Task: estimate the r2SCAN result for Ca$_{3}$Ag$_{6}$Sn$_{5}$Si (space group Fmm2).
Answer: formation enthalpy -0.3 eV/atom

Task: estimate the optPBE-vdW result for Fr4RbBr5 (space group Immm) (remark: doubtful: it includes the strain energy of another functional's geometry).
Answer: formation enthalpy -2.0 eV/atom

Q: What does LDA give for FePd$_{4}$ (space group I4/m) (remark: doubtful: it includes the strain energy of another functional's geometry)?
A: The formation enthalpy is 0.0 eV/atom.

Q: What does r2SCAN give for CsRb2Ag3Sb2 (space group R-3m)?
A: The formation enthalpy is -0.4 eV/atom.

Q: What does r2SCAN give for Mg$_{3}$PdAu (space group Cmcm)?
A: The formation enthalpy is -0.6 eV/atom.

Q: What does HSE06 give for Mg$_{2}$B (space group C2/m) (remark: doubtful: it includes the strain energy of another functional's geometry)?
A: The formation enthalpy is 0.0 eV/atom.

Q: What does PET-MAD-S 1.6 (machine-learned potential) give for RuBiPb (space group Fdd2)?
A: The formation enthalpy is 0.2 eV/atom.

Task: estimate the HSE06 result for CsLiTeBr4Cl2 (space group C2).
Answer: formation enthalpy -1.1 eV/atom

Q: What does r²SCAN+D3(BJ)-ATM+SOC give for Sc$_{6}$Ge$_{2}$PTe$_{3}$ (space group C2/m)?
A: The formation enthalpy is -1.4 eV/atom.

Q: What does PBEsol give for CaPtGe (space group P-62m)?
A: The formation enthalpy is -0.8 eV/atom.

Task: estimate the AM05 result for Pd$_{4}$Pt$_{4}$In (space group I4/mmm) (remark: doubtful: it includes the strain energy of another functional's geometry).
Answer: formation enthalpy -0.2 eV/atom

Q: What does r2SCAN give for alpha-CTa$_{2}$ (space group P-3m1)?
A: The formation enthalpy is -0.7 eV/atom.
Experimentally, CTa2 (P-3m1) has a formation enthalpy of -208.4 kJ/mol (298.15 K).

Task: estimate the r2SCAN result for Sr$_{2}$Au (space group Pnnm).
Answer: formation enthalpy -0.6 eV/atom

Q: What does MACE-MPA-0+D3(BJ) (machine-learned potential) give for Ca$_{2}$CdI$_{6}$ (space group P-31m)?
A: The formation enthalpy is -1.6 eV/atom.

Q: What does r²SCAN+SOC give for BaAu$_{2}$ (space group I4$_{1}$/amd) (remark: doubtful: it includes the strain energy of another functional's geometry)?
A: The formation enthalpy is -0.8 eV/atom.

Q: What does r2SCAN give for NiAg$_{2}$Cu$_{4}$ (space group I4mm)?
A: The formation enthalpy is 0.1 eV/atom.